crystal, space group, system, theory, remark, "highest transition-state energy, with the substitutional dopant as the zero of energy [eV]"
elemental tantalum (Ta), "Im3̄m, cubic", diffusion of interstitial Rh, PBEsol on r2SCAN geometries, the same calculation in r2SCAN missed its lab check, 4.43
wolfram (W), "Pm3̄n, cubic", diffusion of interstitial Be, r2SCAN meta-GGA, this method missed its lab check, 2.97
hafnium metal (Hf), "P6₃/mmc, hexagonal", diffusion of interstitial Fe, optB86b-vdW on r2SCAN geometries, the same calculation in r2SCAN missed its lab check, 0.59